{"formula": "monoclinic hafnium(IV) oxide", "case": "v_O–H_i center, O site with 3 Hf ligands, mean bond length 2.08 Å, net spin moment 1 μB when the charge is 0 and 0 μB when it is -1, metastable geometry at charge -1", "xc": "r²SCAN", "remark": "one charge is never the lowest (negative U)", "configuration coordinate displacement ΔQ for the 0/-1 transition [amu^½ Å]": 4.72, "max. atomic displacement, 0/-1 [Å]": 1.53}
{"formula": "α-cristobalite SiO2(101) with 4.9 single silanols per nm²", "case": "C atom (in C4H9O2Sb; bonded to 3 H and C; one of 2 alike) of the adsorbed product of the step O-Sb(OEt)2* + H → O-Sb(OEt)(OCHMe)* + H2 (earlier: Sb(OEt)3 binds at O-H and loses OEt as EtOH), coverage 0.61 per nm²", "xc": "PBEsol ΔSCF on r2SCAN+rVV10 geometries", "remark": "not checked against measurements; the product may have lower forms; less sure, as electrons probably drifted into a level that the hole pulls down", "core-level C 1s binding-energy shift (relative to C bonded to 3 H and C in gaseous Sb(OEt)3) [eV]": -0.13}
{"formula": "4H-SiC", "sg": "P63mc", "case": "vanadium (V, which isn't a vacancy) on Si's site next to interstitial F, 4H polytype, charge -2, spin 1, on the hexagonal site of Si, about Cs symmetry, nucleus: F with 2 Si at 1.86 Å and 1 V at 1.92 Å, part of the defect, 1.92 Å from the atom with the most spin", "xc": "r2SCAN on HSE06 geometries", "Voronoi atomic spin population ρ [electrons]": 0.035}